AlGaPN in Pmm2, neutral native Al interstitial ($\mathrm{Al_{i}}$), periodic cell with 32 atoms by RPBE -> average DOS within approximately ±0.4 eV of the Fermi level 0.110 states/eV per atom